First-principles data

According to DFT-PBEsol, a (100) film of Zr2PdH2 (about 8 Å thick, with O for the outermost H) has a density of states within about 0.2 eV of the Fermi level of 0.588 states/eV per atom.
At the DFT-PBEsol level, the (001) surface of TaNiB (Cmcm) (7.6 Å film) (remark: doubtful) shows a density of states within about 0.2 eV of the Fermi level of 0.639 states/eV per atom.
At the r2SCAN+rVV10 level, the (110) face of tetragonal NiNb8 (I4/mmm) (6.8 Å film) shows a density of states within about 0.2 eV of the Fermi level of 1.151 states/eV per atom.
At the DFT-PBEsol level, the (001) face of tetragonal SnAg4Se5 (I4/m) (10.9 Å film) shows a density of states within about 0.2 eV of the Fermi level of 0.477 states/eV per atom.
According to HISS, the (110) face of tetragonal NiCoZr2Sb2 (I-42d) (6.4 Å film) has a density of states within about 0.2 eV of the Fermi level of 0.338 states/eV per atom.
At the OFR2 level, the (101) face of tetragonal Al3Rh2Ir (P4/mmm) (11.3 Å film) shows a density of states within about 0.2 eV of the Fermi level of 0.301 states/eV per atom.
At the DFT-r2SCAN level, the (110) face of cubic InZnNiPd (F-43m) (4.3 Å film) shows a density of states within about 0.2 eV of the Fermi level of 0.496 states/eV per atom.
At the DFT-PBEsol level, the (100) surface of MgPd5Zn2 (I4/mmm) (10.2 Å film) shows a density of states within about 0.2 eV of the Fermi level of 0.240 states/eV per atom.
At the DFT-PBEsol level, the (100) face of tetragonal InCo2U2 (P4/mbm) (11.0 Å film) shows a density of states within about 0.2 eV of the Fermi level of 1.900 states/eV per atom, a spin polarisation near the Fermi level of 26.81 % and a largest spin moment on one atom of 1.675 μB.
At the DFT (LDA) level, tetragonal InPt4 (I4/m) shows a density of states within about 0.2 eV of the Fermi level of 1.050 states/eV per atom.
According to DFT-r2SCAN, tetragonal InNb8 (I4/mmm) has a density of states within about 0.2 eV of the Fermi level of 0.989 states/eV per atom.
At the DFT-PBEsol level, the (311) face of cubic Tl3Ca (Pm-3m) (4.3 Å film) shows a density of states within about 0.2 eV of the Fermi level of 0.860 states/eV per atom.
At the DFT-HSE06 level, monoclinic CoRh2Se6 (C2/m) shows a density of states within about 0.2 eV of the Fermi level of 0.195 states/eV per atom.
At the BEEF-vdW level, a (010) film of Ir2MnTe6 (about 8 Å thick (on the ordered crystal's own axes)) shows a density of states within about 0.2 eV of the Fermi level of 0.548 states/eV per atom, a spin polarisation near the Fermi level of 3.18 % and a largest spin moment on one atom of 3.273 μB.
According to DFT-PBEsol, the (110) face of tetragonal YMg2Sr (P4/mmm) (11.1 Å film) has a density of states within about 0.2 eV of the Fermi level of 1.037 states/eV per atom.
According to HISS, a (001) film of Au2Cu (about 11 Å thick, with Zn for the outermost Au) has a density of states within about 0.2 eV of the Fermi level of 0.238 states/eV per atom.
At the SOGGA level, CaRuRhC2 (I-4m2) shows a density of states within about 0.2 eV of the Fermi level of 0.354 states/eV per atom.
According to DFT-HSE06, the (100) surface of Ca4PdIn (C2/c) (8.5 Å film) has a density of states within about 0.2 eV of the Fermi level of 0.601 states/eV per atom.
At the DFT-PBEsol level, the (10-10) surface of ZrNbMn4 (P-3m1) (12.5 Å film) (remark: doubtful) shows a density of states within about 0.2 eV of the Fermi level of 1.285 states/eV per atom, a spin polarisation near the Fermi level of 0.52 % and a largest spin moment on one atom of 2.984 μB.
According to r2SCAN+rVV10, the (110) surface of ZnInSn (F-43m) (13.9 Å film) (remark: doubtful) has a density of states within about 0.2 eV of the Fermi level of 0.437 states/eV per atom.
At the DFT-PBEsol level, the (001) face of orthorhombic CuPt2 (Pnma) (16.2 Å film) shows a density of states within about 0.2 eV of the Fermi level of 0.919 states/eV per atom.
According to DFT (LDA), orthorhombic IrRuO4 (Cmmm) has a density of states within about 0.2 eV of the Fermi level of 0.470 states/eV per atom.
At the DFT-PBEsol level, the (11-20) face of rhombohedral GaZr2N (R3m) (6.4 Å film) shows a density of states within about 0.2 eV of the Fermi level of 0.697 states/eV per atom.
According to DFT-HSE06, SrZrPd2 (P4/mmm) has a density of states within about 0.2 eV of the Fermi level of 0.547 states/eV per atom and a mean Fermi velocity of 4.698 10⁵ m/s.
At the DFT-r2SCAN level, the (11-20) face of rhombohedral Co3Mn3Si2 (R3m) (7.9 Å film) shows a density of states within about 0.2 eV of the Fermi level of 0.289 states/eV per atom, a spin polarisation near the Fermi level of 56.38 % and a largest spin moment on one atom of 3.909 μB.
According to HSE12s, a (100) thin film of Au2Zr (about 7 Å thick, with Cu for the outermost Au) has a density of states within about 0.2 eV of the Fermi level of 0.409 states/eV per atom, a spin polarisation near the Fermi level of 44.22 % and a largest spin moment on one atom of 0.623 μB.
According to DFT-r2SCAN, the (11-20) face of trigonal Zn2Au2YSr (P-3m1) (6.8 Å film) (remark: doubtful) has a density of states within about 0.2 eV of the Fermi level of 0.833 states/eV per atom.
According to HSE12s+SOC, the (001) face of cubic RhLaSi (P2_13) (6.3 Å film) has a density of states within about 0.2 eV of the Fermi level of 0.462 states/eV per atom.
According to DFT-HSE06, a (0001) film of CrAl3 (about 9 Å thick) has a density of states within about 0.2 eV of the Fermi level of 0.341 states/eV per atom, a spin polarisation near the Fermi level of -37.98 % and a largest spin moment on one atom of 3.625 μB.
According to rev-vdW-DF2, tetragonal Cu4Au4Ge (I4/mmm) has a density of states within about 0.2 eV of the Fermi level of 0.313 states/eV per atom.
At the DFT-PBEsol level, monoclinic RhIr2La4 (C2/m) shows a density of states within about 0.2 eV of the Fermi level of 0.594 states/eV per atom, a shear modulus (Hill average) of 20.43 GPa, a Young's modulus (Hill average) of 55.44 GPa, a Poisson's ratio (Hill average) of 0.356, a longitudinal speed of sound in a polycrystal of 3.189 km/s and a transverse speed of sound in a polycrystal of 1.506 km/s.
According to DFT-PBEsol, tetragonal UPTe (I4/mmm) has a density of states within about 0.2 eV of the Fermi level of 2.005 states/eV per atom, a spin polarisation near the Fermi level of 72.38 % and a largest spin moment on one atom of 1.322 μB. Experiment gives UPTe (I4/mmm) an ordered moment of 1.4 μB (UGeTe type, for U).